DFT results

crystal & case & theory & remark & result \\
\hline
Pd_6 cluster on α-cristobalite SiO2(101) with 4.9 single silanols per nm² & most stable configuration found, no reaction with the surface & r2SCAN+rVV10 & this method missed its lab check; may include a change of the surface itself; this method wrongly makes the bulk metal magnetic & per-atom energy with the bulk metal as zero 1.94 eV \\
supported Ru_6 cluster on bare m-HfO2(-111) & most stable configuration found, no reaction with the surface & rev-vdW-DF2 & the same calculation in r2SCAN+rVV10 missed its lab check & per-atom energy with the bulk metal as zero 2.28 eV; Eb = (E_slab + n E_atom − E_cluster/slab)/n 4.88 eV; splitting energy into 4-atom + 2-atom adsorbed clusters 4.08 eV; splitting energy into 3-atom + 3-atom adsorbed clusters 4.47 eV \\
4-atom Ni nanocluster on the CH3-capped Si(111) surface, one CH3 per top Si atom & most stable configuration found, no reaction with the surface & r2SCAN+rVV10 & this method missed its lab check; may include a change of the surface itself; an atom lies within the surface; the flat form isn't level & per-atom energy with the bulk metal as zero 0.90 eV; Eb = (E_slab + n E_atom − E_cluster/slab)/n 3.95 eV; splitting energy into 2-atom + 2-atom adsorbed clusters 2.59 eV \\
6-atom Ir cluster on TiN(111) terminated by a complete NH layer at the positions of the next N layer & most stable configuration found, no reaction with the surface & PBEsol & the same calculation in r2SCAN+rVV10 missed its lab check; a larger cell may hold a lower, longer shape; an idealized termination & per-atom energy with the bulk metal as zero 2.94 eV; Eb = (E_slab + n E_atom − E_cluster/slab)/n 5.43 eV \\
Ru2 on S-deficient monolayer MoS2 (freestanding, one S vacancy per 16 top S sites) & most stable configuration found, no reaction with the surface & rev-vdW-DF2 & the same calculation in r2SCAN+rVV10 missed its lab check & per-atom energy with the bulk metal as zero 2.38 eV; Eb = (E_slab + n E_atom − E_cluster/slab)/n 4.78 eV \\
Ta4 cluster adsorbed on monolayer WSe2 & most stable configuration found, no reaction with the surface & r2SCAN+rVV10 & this method missed its lab check & per-atom energy with the bulk metal as zero 3.56 eV; Eb = (E_slab + n E_atom − E_cluster/slab)/n 4.74 eV \\
Mo_6/β-Si3N4(10-10) with surface NH2 and NH densities of 4.5 and 4.5 nm⁻², respectively & most stable configuration found, no reaction with the surface & PBEsol & the same calculation in r2SCAN+rVV10 missed its lab check; may include a change of the surface itself; a lower flat form between the capping groups may have been missed; a cluster changed between flat and heaped in this method & per-atom energy with the bulk metal as zero 2.57 eV; Eb = (E_slab + n E_atom − E_cluster/slab)/n 4.55 eV \\
Ru_6 cluster on α-Al2O3(0001) hydroxylated with 15.3 bridging OH per nm² & most stable configuration found, no reaction with the surface & rev-vdW-DF2 & the same calculation in r2SCAN+rVV10 missed its lab check & per-atom energy with the bulk metal as zero 2.86 eV; Eb = (E_slab + n E_atom − E_cluster/slab)/n 4.30 eV; splitting energy into 4-atom + 2-atom adsorbed clusters 5.48 eV; splitting energy into 3-atom + 3-atom adsorbed clusters 6.95 eV \\